DFT results

Q: What does r²SCAN give for N5OTi6 (C2/m)?
A: The spread of SC gap Δ(k) over the FS, r2SCAN is 31 %, the r2SCAN superconducting coherence length in the clean limit is 16 nm, the London magnetic penetration depth of the defect-free crystal is 55 nm, the r2SCAN product λ⟨ω²⟩ of EPC constant and mean square phonon frequency is 1475 meV² and the logarithmic moment ω_log of the Eliashberg spectral function at the r2SCAN level is 33.8 meV.